Calculated properties

Formula; System; Theory; Kinetic energy of the Se along the normal (at 14.73 fs) [eV]; Kinetic energy of the Se along the normal (at 34.99 fs) [eV]; Kinetic energy of the Se along the normal (at 59.7 fs) [eV]; Kinetic energy of the Se along the normal (at 100.56 fs) [eV]; Kinetic energy of the Se along the normal (at 142.56 fs) [eV]; Kinetic energy of the Se along the normal (at 190.56 fs) [eV]
one-layer-thick 2D WSe2; recoil ejection of Se from the surface, kick 25° from the outward normal at a random open azimuth to the Se atom, which has 3 Se-W bonds to the surface and is outermost, 1.51 nm² cell at 0 K, one trajectory after a recoil of 6.472 eV; r2SCAN molecular dynamics; 4.12; 2.15; 0.94; 0.57; 0.48; 0.42